Compound & Symmetry & Case & Functional & Remark & Magnetic moment [μB/atom] \\
\hline
FeHfMnSi$_{2}$(100) surface & I$\bar{4}$m2, #119 & 5.5 Å thin film & HLE17 & - & 1.13 \\
Fe$_{3}$Ga$_{2}$ & - & (10$\bar{1}$1)-oriented slab, t ≈ 8 Å, outermost Fe atoms replaced with Ru & GGA-PBEsol & - & 0.97 \\
Ru2CoNi2Al5 & P4/mmm & (110) surface, 4.2 Å film & r²SCAN & doubtful & 0.12 \\
Al$_{4}$MnRh$_{3}$ & P4/mmm, #123 & - & SOGGA & - & 0.20 \\
Mn(111) surface & Pm$\bar{3}$n, #223 & 6.6 Å thin film & SCAN+rVV10 & doubtful & 0.58 \\
Pt$_{3}$S$_{4}$Se$_{4}$V & Pm, #6 & - & r²SCAN & - & 0.08 \\
CoSc$_{3}$Zn$_{2}$(110) surface & P4/mmm, #123 & 9.0 Å thin film & r²SCAN & - & 0.02 \\
CoIr$_{2}$Ru & P4/mmm, #123 & - & GGA-PBEsol & doubtful & 0.31 \\
AsMnSe & - & (001)-oriented slab, ca. 8 Å thick, in the ordered crystal's own setting, outermost As sites occupied by Bi & v2-sregTM & doubtful & 0.67 \\
InPd$_{2}$Pu$_{2}$ & P4/mbm, #127 & - & SOGGA & not the ground state & 2.15 \\
Pt$_{3}$U(0001) surface & P6$_{3}$/mmc, #194 & 9.9 Å thin film & LDA & - & 0.33 \\
Cr$_{2}$Pt$_{8}$V(001) surface & Immm, #71 & 17.3 Å thin film & r2SCAN+rVV10 & - & 0.59 \\
Co$_{3}$Ru$_{2}$(100) surface & C2/m, #12 & 7.2 Å thin film & HSE & - & 1.95 \\
CsVS3 & P-1 & (100) surface, 10.3 Å film & HSE & - & 0.10 \\
GdVO4 & - & (100) film, about 7 Å thick, with S for the outermost O & EV93 & - & 1.17 \\
Ni$_{4}$Rh$_{5}$(101) surface & I4/mmm, #139 & 6.6 Å thin film & r²SCAN & - & 0.91 \\
RbCrSe2 & P-3m1 & - & rSCAN & - & 0.75 \\
MnTe$_{2}$(001) surface & Pa$\bar{3}$, #205 & 6.3 Å thin film & HSE & - & 1.21 \\
CdNiF4 & Cmmm & - & vdW-DF2 & - & 0.33 \\
NpS & Fm$\bar{3}$m, #225 & - & LDA & - & 1.83 \\
SmSF & P4/nmm & (100) surface, 3.9 Å film & HISS & - & 1.67 \\
Fe$_{6}$Si$_{6}$Y & P6/mmm, #191 & - & r²SCAN & - & 0.93 \\
AgSrTe$_{3}$V & P2$_{1}$/m, #11 & - & r²SCAN & - & 0.34 \\
Br$_{3}$MnRb & P6$_{3}$/mmc, #194 & - & SOGGA & not the ground state & 1.00 \\